{"compound": "CaO₆PdSe₂", "space_group": "C2/c", "method": "HSE06", "⟨dNN⟩ (Ca site, 8-fold coordination) [Å]": 2.541}